Calculated properties

rocksalt tin arsenide, at 2 GPa by DFT (r2SCAN) => near-Fermi-level density of states (DOS, window half-width ≈ 0.2 eV) 0.295 states/eV per atom, average vF 15.57 10⁵ m/s
Cu4AuAgSn4 (space group Pm), on the lattice of Pd4AuAgSn4 by DFT (r2SCAN) => near-Fermi-level density of states (DOS, window half-width ≈ 0.2 eV) 0.341 states/eV per atom
Au3InSb (space group #10) by DFT (PBEsol) => near-Fermi-level density of states (DOS, window half-width ≈ 0.2 eV) 0.360 states/eV per atom
NiAs-type chromium monotelluride, -1% uniaxial strain along [11-20] by optB88-vdW => near-Fermi-level density of states (DOS, window half-width ≈ 0.2 eV) 0.519 states/eV per atom, average vF 3.674 10⁵ m/s, DOS spin polarization near EF 50.10 %, largest single-site spin moment (m_max) 3.664 μB; vs expt.: unstrained CrTe (NiAs type, P63/mmc): ordered moment = 2.45 μB (for Cr)
CoNiSi4 (space group #123), +1.5% uniaxial strain along [001] by DFT (PBE) => near-Fermi-level density of states (DOS, window half-width ≈ 0.2 eV) 0.204 states/eV per atom
TaNbC2 (space group #25), on the lattice of TaNbN2 by DFT (PBEsol) => near-Fermi-level density of states (DOS, window half-width ≈ 0.2 eV) 0.720 states/eV per atom
SrCoCO2 (space group P4/mmm) by DFT (PBEsol) => near-Fermi-level density of states (DOS, window half-width ≈ 0.2 eV) 0.670 states/eV per atom, DOS spin polarization near EF -49.34 %, largest single-site spin moment (m_max) 0.784 μB
ScAg2Mg (space group #225) by DFT (PBEsol) => near-Fermi-level density of states (DOS, window half-width ≈ 0.2 eV) 0.665 states/eV per atom, average vF 5.262 10⁵ m/s
Hf3Co3GeSi2 (space group #189), on the lattice of Ti3Co3GeSi2 by WC => near-Fermi-level density of states (DOS, window half-width ≈ 0.2 eV) 0.605 states/eV per atom
Ta3Mo2C5 (space group #71), -1% biaxial strain in the (100) plane by DFT (PBE) => near-Fermi-level density of states (DOS, window half-width ≈ 0.2 eV) 0.461 states/eV per atom, elastic strain energy 4.607 meV atom⁻¹, average in-plane stress (tensile positive) -6.638 GPa
BiNbTe2 (space group #164) by DFT (r2SCAN) => near-Fermi-level density of states (DOS, window half-width ≈ 0.2 eV) 0.904 states/eV per atom, average vF 3.397 10⁵ m/s
alpha-NbPd3, -1.6% biaxial strain in the (100) plane by DFT (r2SCAN) => near-Fermi-level density of states (DOS, window half-width ≈ 0.2 eV) 0.448 states/eV per atom, average vF 4.767 10⁵ m/s, elastic strain energy 6.399 meV atom⁻¹, average in-plane stress (tensile positive) -4.294 GPa